When Fe3Co2Pd (No. 164) is calculated with MACE-MPA-0 (machine-learned potential), the lowest optical phonon at the zone centre (negative if imaginary) is 126.2 cm⁻¹.
When SrV10O15 (No. 64) (uniaxially strained by +3% along [010], zero transverse strain) is calculated with DFT-PBEsol, the lowest optical phonon at the zone centre (negative if imaginary) is -35.52 cm⁻¹.
When SrY2Te4 (P2/m) is calculated with PET-OMAD-S (machine-learned potential), the lowest optical phonon at the zone centre (negative if imaginary) is 46.19 cm⁻¹.
When Y5Zr3N8 (No. 166) is calculated with DFT-PBEsol, the lowest optical phonon at the zone centre (negative if imaginary) is 149.6 cm⁻¹.
When ordered WGe0.5Si1.5 (No. 8) is calculated with PET-OMAD-S (machine-learned potential), the lowest optical phonon at the zone centre (negative if imaginary) is 126.5 cm⁻¹.
When AuHgGa2 (No. 63) is calculated with PET-OMat-S (machine-learned potential), the lowest optical phonon at the zone centre (negative if imaginary) is 21.56 cm⁻¹.
We ran DFT-PBEsol on MnNi5Zn6 (No. 71) and found that its lowest optical phonon at the zone centre (negative if imaginary) is 107.5 cm⁻¹.
We ran BEEF-vdW on Be4FeSn (No. 216) and found that its lowest optical phonon at the zone centre (negative if imaginary) is 195.9 cm⁻¹.
When Ir5Al6 (No. 71) is calculated with DFT-PBEsol, the lowest optical phonon at the zone centre (negative if imaginary) is 102.2 cm⁻¹.
When AgCu2AsSe4 (No. 111) is calculated with MACE-MPA-0 (machine-learned potential), the lowest optical phonon at the zone centre (negative if imaginary) is 34.94 cm⁻¹.
We ran SevenNet-l3i5 (machine-learned potential) on FePd (No. 166) and found that its lowest optical phonon at the zone centre (negative if imaginary) is 102.6 cm⁻¹.
When Fe4B3 (No. 15) is calculated with MACE-MPA-0 (machine-learned potential), the lowest optical phonon at the zone centre (negative if imaginary) is 131.6 cm⁻¹.
When BaAgAl2 (No. 166) is calculated with HISS, the lowest optical phonon at the zone centre (negative if imaginary) is 63.46 cm⁻¹.
When Cd3Zn2S3Te2 (No. 119) is calculated with Stillinger-Weber (force field), the lowest optical phonon at the zone centre (negative if imaginary) is 54.27 cm⁻¹.
When C4H12F4O2Se2Sn2 (No. 2) (0.5 GPa) is calculated with rVV10, the lowest optical phonon at the zone centre (negative if imaginary) is 54.60 cm⁻¹.
We ran DFT-PBEsol on W3Si4 (No. 139) and found that its lowest optical phonon at the zone centre (negative if imaginary) is 128.0 cm⁻¹.